First-principles data

compound & symmetry & theory & remark & result \\
\hline
Ag15Mg8InGe8Se32 & P2 & HSEsol & - & net magnetic moment 0.0 μB per atom \\
Cu$_{2}$TlSiSe$_{4}$ & I$\bar{4}$2m & r²SCAN+rVV10 & - & formation energy -0.3 eV per atom \\
Sc10Zr5Ru10Ag9Si & I4 & r2SCAN & - & bulk modulus 125 GPa \\
(0001)-oriented Tl$_{5}$Ti$_{12}$C$_{8}$ surface & P$\bar{6}$m2 & r2SCAN & on (0001), next to Tl & barrier to splitting gaseous H2O in r2SCAN 1.37 eV; barrier to splitting adsorbed H2O in r2SCAN 1.51 eV; transition-state energy for splitting H2O in r2SCAN 1.37 eV; energy of H2O's fragments side by side in r2SCAN 0.87 eV \\
ZnPb$_{2}$SeF$_{4}$ & Pmn2$_{1}$ & r2SCAN & - & net magnetic moment 0.0 μB per atom \\
TaHfN$_{3}$ & R3c & HSE06 with spin-orbit coupling & - & excess of the least direct gap over the band gap by HSE06 with spin-orbit coupling 0.00 eV; narrowing of HSE06's band gap by spin-orbit coupling 0.04 eV \\
Zr$_{6}$ZnN$_{4}$ & Cmcm & r2SCAN & - & formation energy -1.5 eV per atom \\
Bi$_{2}$Ti & Fddd & r2SCAN & - & bulk modulus 79 GPa \\